Computed values

formula; symmetry; case; theory; remark; result
alpha-Ga2O3; R-3c; interstitial Mg, charge +2, no free-carrier scattering, 1e20 defects/cm³, averaged over directions; HSE06 (partly with r2SCAN force constants) + T-matrix and Boltzmann transport; "the same calculation in r2SCAN missed its lab check on dopants that give free carriers; the defect's scattering is probably a little low"; "lattice thermal conductivity at 300 K (free paths limited by boundaries to 20 nm) 4.88 W/(m K); lattice thermal conductivity at 300 K (free paths limited by boundaries to 100 nm) 7.05 W/(m K); lattice thermal conductivity at 300 K (free paths limited by boundaries to 1000 nm) 10.1 W/(m K)"
zinc-blende GeSi; F-43m; silicon-site sodium (NaSi), ordered model, neutral, 1 unpaired electron; HSE06 (partly with r2SCAN force constants) + T-matrix and Boltzmann transport; "the same calculation in r2SCAN missed its lab check; leaves out scattering by the defect's spin or reorientation; may not be converged in the phonon mesh; the change in the bonds probably reaches beyond the atoms calculated; rough, as it's largely extrapolated to long waves; rough, as its spin state depends on the k-points; the real, disordered material conducts heat much less well; rough, as an atom is too loosely held to be harmonic"; lattice thermal conductivity at 300 K (1e21 defects/cm³) 6.12 W/(m K)